- Sc3HoSe (Pbcm, no. 57): r²SCAN density 5.07 g/cm³, energy above competing phases 20 meV/atom, states at Fermi level 0.68 per eV per atom
- Ga2Ag2SeS3 (C2, no. 5): r2SCAN+rVV10 density 5.01 g/cm³, energy above competing phases 2 meV/atom, cohesive energy 3.62 eV/atom
- Tc2NbTi2 (R-3m, no. 166): r²SCAN density 8.17 g/cm³, energy above competing phases 10 meV/atom, cohesive energy 6.08 eV/atom, states at Fermi level 0.58 per eV per atom
- Os2Sc3SrGe (P4/nmm, no. 129): r²SCAN density 7.63 g/cm³, energy above competing phases 27 meV/atom, cohesive energy 5.45 eV/atom, states at Fermi level 0.52 per eV per atom
- ScYSrO4 (Pnma, no. 62): r²SCAN density 5.03 g/cm³, energy above competing phases 9 meV/atom, cohesive energy 6.67 eV/atom
- MgPtTe (F-43m): r2SCAN+rVV10 density 9.08 g/cm³, cohesive energy 4.19 eV/atom, states at Fermi level 0.13 per eV per atom
- PtNiTe4 (P2/m, no. 10): r2SCAN+rVV10 density 8.89 g/cm³, energy above competing phases 10 meV/atom, cohesive energy 3.83 eV/atom, states at Fermi level 0.49 per eV per atom
- TaHfMg2Sc4As8 (Cmmm, no. 65): r²SCAN density 6.14 g/cm³, energy above competing phases 87 meV/atom, cohesive energy 4.68 eV/atom, states at Fermi level 0.22 per eV per atom
- Y2Ge5 (Immm): r²SCAN density 6.10 g/cm³, energy above competing phases 41 meV/atom, cohesive energy 4.50 eV/atom, states at Fermi level 0.34 per eV per atom
- VSc4Y7N12 (Cm, no. 8): r2SCANh density 5.40 g/cm³, energy above competing phases 93 meV/atom
- Pb2CdS3 (P-3m1): r2SCAN+rVV10 density 7.18 g/cm³, energy above competing phases 30 meV/atom, cohesive energy 3.47 eV/atom
- Sr2OSe (Pmmn): r²SCAN density 4.55 g/cm³, energy above competing phases 48 meV/atom, cohesive energy 4.87 eV/atom
- Sc3As (Cmcm): r²SCAN density 4.14 g/cm³, energy above competing phases 69 meV/atom, cohesive energy 4.50 eV/atom, states at Fermi level 0.97 per eV per atom
- Al2Ga3Sc (P4/mmm, no. 123): r²SCAN density 5.08 g/cm³, energy above competing phases 75 meV/atom, cohesive energy 3.55 eV/atom, states at Fermi level 0.41 per eV per atom
- HgRh2Se4 (Fd-3m): r2SCAN+rVV10 density 7.91 g/cm³, energy above competing phases 15 meV/atom, cohesive energy 3.77 eV/atom
- Ga9Mg3As11 (R3m, no. 160): r²SCAN density 4.79 g/cm³, energy above competing phases 46 meV/atom, cohesive energy 3.19 eV/atom
- CdIn2N2 (P63/mmc): r²SCAN density 7.67 g/cm³, cohesive energy 2.95 eV/atom, states at Fermi level 0.014 per eV per atom
- CoCr2B2 (P4/mbm, no. 127): r²SCAN density 6.84 g/cm³, energy above competing phases 25 meV/atom, cohesive energy 5.13 eV/atom, states at Fermi level 0.47 per eV per atom
- Zr2KOTe2 (P4/mmm, no. 123): r2SCAN+rVV10 density 5.21 g/cm³, energy above competing phases 59 meV/atom, cohesive energy 5.19 eV/atom, states at Fermi level 0.26 per eV per atom
- Ru3SrNaAs3 (P4/nmm, no. 129): r2SCAN+rVV10 density 6.86 g/cm³, energy above competing phases 4 meV/atom, cohesive energy 4.69 eV/atom, states at Fermi level 0.30 per eV per atom
- Hg2GeTe2Se2 (C2): r2SCAN+rVV10 density 7.11 g/cm³, energy above competing phases 28 meV/atom, cohesive energy 2.47 eV/atom
- Al4BeB2O10 (P21/c, no. 14): r²SCAN density 3.72 g/cm³, energy above competing phases 44 meV/atom, cohesive energy 6.50 eV/atom
- Be3ZnTe4 (I-42m, no. 121): r2SCAN+rVV10 density 5.27 g/cm³, energy above competing phases 10 meV/atom, cohesive energy 3.39 eV/atom
- Ni2Mg3CaH8 (P-1, no. 2): r²SCAN density 2.73 g/cm³, cohesive energy 2.88 eV/atom
- CoNi16Si7O32 (P1, no. 1): r2SCAN+U density 5.00 g/cm³, energy above competing phases 27 meV/atom
- Sn2W3Sc6C6 (P-31m, no. 162): r²SCAN density 7.21 g/cm³, energy above competing phases 55 meV/atom, cohesive energy 6.44 eV/atom, states at Fermi level 0.30 per eV per atom
- CoSc4Sb4 (P-43m, no. 215): r²SCAN density 5.66 g/cm³, cohesive energy 4.37 eV/atom, states at Fermi level 0.36 per eV per atom
- Ho2ScHfRe6Os2 (P3m1): r²SCAN density 16.20 g/cm³, energy above competing phases 23 meV/atom, states at Fermi level 0.83 per eV per atom
- Ru3TaLa2 (R-3m, no. 166): r2SCAN+rVV10 density 10.66 g/cm³, energy above competing phases 115 meV/atom, cohesive energy 6.36 eV/atom, states at Fermi level 1.04 per eV per atom
- Pt2W4C3 (P63/mmc, no. 194): r²SCAN density 17.59 g/cm³, energy above competing phases 140 meV/atom, cohesive energy 7.44 eV/atom, states at Fermi level 0.41 per eV per atom
- Nb4KrF22 (P1, no. 1): r2SCAN+rVV10 density 3.69 g/cm³, energy above competing phases 13 meV/atom, cohesive energy 4.72 eV/atom
- MnLiCsAs2 (I-4m2, no. 119): r²SCAN density 4.33 g/cm³, cohesive energy 2.81 eV/atom, states at Fermi level 0.378 per eV per atom